Simulation summary

When AgF2K (#51) is calculated with optPBE-vdW (remark: doubtful: it includes the strain energy of another functional's geometry), the excess enthalpy over a mechanical mixture of P63/mmc AgF and P63/mmc KF is 23.67 meV atom⁻¹.

We ran DFT-r2SCAN on K3Ag5F8 (Amm2) (remark: doubtful: the cell and its end members may not have kept one structure) and found that its excess enthalpy over a mechanical mixture of P63/mmc AgF and P63/mmc KF is 35.57 meV atom⁻¹.